r2SCAN+D3(BJ)+SOC predicts that β-SnLi in I41/amd has a density of states within about 0.4 eV of the Fermi energy of 0.242 states/eV per atom.

DFT (r2SCAN) gives the WV(001) surface in Imma (film thickness 8.7 Å) an electron work function of 4.91 eV.

DFT (r2SCAN) predicts that Ru3Ba4LiO12 in Im-3m (remark: not the ground state) has a density of states within about 0.4 eV of the Fermi energy of 0.473 states/eV per atom, a spin polarisation near the Fermi level of 59.48 % and a maximum local spin moment of 0.536 μ_B.

DFT (r2SCAN) gives an aluminum substitutional on nickel (AlNi) in Ni2PdPtSi2 in P4mm (substitution level 1/8) a density of states within about 0.4 eV of the Fermi energy of 0.343 states/eV per atom.

hybrid DFT (HSE06) gives the NiCoFeMn(11-20) surface in P3m1 (film thickness 3.7 Å) (remark: doubtful) an electron work function of 3.57 eV.

DFT (r2SCAN) predicts that a hafnium substitutional on ytterbium (HfYb) (9-fold site) in Ag3Yb5 in Fmmm (substitution level 1/20) (remark: doubtful: it includes the strain energy of another functional's geometry) has a substitution energy of 1.83 eV.

hybrid DFT (HSE06) gives the (001) surface of Sc8Hf2Zr in P-1 (13.7 Å film) an electron work function of 3.16 eV.

r2SCAN+SOC predicts that the (111) surface of Zr3Sn in Pm-3m (15.3 Å film) has a density of states within about 0.2 eV of the Fermi energy of 1.067 states/eV per atom.